Calculated properties

O vacancy in the vicinity of the a-Al2O3/a-HfO2 interface, 5.2 Å into the amorphous HfO2 from interface 2, at a site bonded to 4 Hf by HISS (remark: one site in one model; a lower structure may be missing; the same calculation in HSE06 missed its lab check) -> +2/0 trap level above the valence band edge of amorphous HfO2 4.46 eV
H interstitial near the amorphous HfO2/amorphous SiO2 interface, 4.0 Å into the amorphous SiO2 from interface 2, bonded to 1 O at charge +1, bonded to 1 Si at charge -1 by TASK (remark: one site in one model; a metastable level in HSE06; includes a wider rearrangement of the stack; its depth differs with its charge; the same calculation in HSE06 missed its lab check) -> 0/-1 trap level above the valence band edge of amorphous HfO2 2.39 eV
O vacancy in the vicinity of the a-In3GaZn2O8/a-HfO2 interface, 2.5 Å into the amorphous In3GaZn2O8 from interface 1, at a site bonded to 3 In + 1 Zn by HSE (remark: one site in one model; one charge is only metastable; the glass itself may hold the carrier; a lower structure may be missing; this method missed its lab check) -> +2/0 trap level above the valence band edge of amorphous HfO2 2.59 eV, CTL (+2/0) depth below the a-HfO2 CBM 2.96 eV
Si dangling-bond defect of the Si_2O≡Si type near the interface of HfO2 on Si(001), 0.5 Å into the Si from interface 1, the upper (001) face of Si against HfO2 by HSE (remark: one site in one model; this method failed its lab check) -> 0/-1 trap level above the valence band edge of amorphous HfO2 3.20 eV, CTL (0/-1) depth below the a-HfO2 CBM 2.35 eV